Computed values

At the r²SCAN level, the (10-14) surface of Ge2V3S6 (R-3) (remark: perhaps lowered by a distortion) shows a surface energy σ of 0.83 J m⁻².